First-principles data

interstitial H close to the a-SiO2/(-201)-oriented β-Ga2O3 interface, 1.6 Å into the amorphous SiO2 from interface 2, bonded to 1 O at charge +1, bonded to 1 Ga at charge -1
functional: r²SCAN
remark: one site in one model; a metastable level in HSE06; the H stays a proton, with its electrons on the stack's own atoms; the same calculation in HSE06 missed its lab check
thermodynamic transition level ε(0/-1) relative to the β-Ga2O3 VBM: 1.08 eV

oxygen-vacancy–sulfur complex near the interface of a-Al2O3-capped β-Ga2O3(-201), 1.1 Å into the β-Ga2O3 from interface 1
functional: HSE
remark: one site in one model; this method missed its lab check
thermodynamic transition level ε(+2/0) relative to the β-Ga2O3 VBM: 1.80 eV